First-principles data

| Formula | Space group | System | Method | Na nearest-neighbour distance at the dislocation core (q = +1) [Å] | Löwdin atomic charge of Na at the dislocation core (defect charge state +1) [e] | Lowest-energy site to core center distance (q = +1) [Å] | Excess Voronoi volume of its most stable site in the clean dislocation core, for charge state +1 [%] |
|---|---|---|---|---|---|---|---|
| ZnO | P63mc | interstitial Na at the threading mixed (a+c) dislocation, Burgers vector b = 1/3⟨11-23⟩, ξ ∥ [0001], glide plane (1-100), most stable core structure found, defect spacing of 10.4 Å along the dislocation line | r²SCAN | 2.20 | 0.66 | 3.2 | 2.6 |